We ran DD-RSH-CAM on MgSeO₃ (space group R3̄) and found that its calculated band gap by DD-RSH-CAM is 7.63 eV.